First-principles data

CS2 (Pa-3, #205), +1.6% (001) biaxial strain; SOGGA11-X; theoretical lowest direct bandgap 6.163 eV
Na2O6SeZr (R-3, #148), with the lattice vectors of Na2ZrTeO6; hybrid DFT (HSE06); theoretical lowest direct bandgap 3.066 eV
CdHg7Te8 (R3m, #160); DFT (r2SCAN); average volume per atom 35.5 Å³ per atom
ZrNbCu2Sn4 (Cm), at 16 GPa; DFT (r2SCAN); density of states within about 0.4 eV of the Fermi energy 0.278 states/eV per atom